a-HfO₂ slab with 6.7 surface OH per nm², reaction HfCl4 → HfCl3* + Cl*, supercell area of 1.19 nm²
functional: r2SCAN+rVV10
remark: one patch of a glass that a learned potential made
product-state length of the newly formed Hf–O bond: 2.13 Å
product-state length of the newly formed Cl–Hf bond: 2.46 Å

a-Ta₂O₅ slab with 4.7 surface OH per nm², reaction O-H* + Hf(NEtMe)4 → O-Hf(NEtMe)3* + HNEtMe (Hf(NEtMe)4 = tetrakis(ethylmethylamido)hafnium), supercell area of 1.27 nm²
functional: r2SCAN+rVV10
remark: one patch of a glass that a learned potential made; the slab has a lower form
product-state length of the newly formed Hf–O bond: 2.02 Å

methylated amorphous SiO₂ with 2.8 Si-CH₃/nm² and 1.4 OH/nm² (model of SiOCH), reaction O-H* + HfI4 → O-HfI3* + HI, supercell area of 1.45 nm²
functional: r2SCAN+rVV10
remark: one patch of a glass that a learned potential made; the slab may have a lower form
product-state length of the newly formed Hf–O bond: 1.90 Å

bare hexagonal La2O3(0001), reaction Hf(NMe2)4 → Hf(NMe2)3* + NMe2* (dissociative adsorption), surface supercell of 1.20 nm²
functional: r2SCAN+rVV10
bond distance of the new Hf-O bond in the product state: 1.95 Å
bond distance of the new N-La bond in the product state: 2.53 Å